Task: estimate the DFT-r2SCAN result for an H atom (neighbours Zn at 1.61 Å (which has 3 O), Zn at 1.64 Å (2 O); nearest O at 2.93 and 3.04 Å) at an O vacancy holding two H (charge 0; as two H on metals; the missing O was bonded to 3 Zn; nearest metals Zn at 1.6 Å, Zn at 2.1 Å, Zn at 2.3 Å, Zn at 3.1 Å and In at 3.7 Å) in amorphous InGaZnO4 (cooled at 270 K/ps) (remark: such values missed their lab check, which had only other elements; a learned potential made the glass).
Answer: quadrupole coupling C_Q of ²H 0.102 MHz and field-gradient asymmetry η 0.10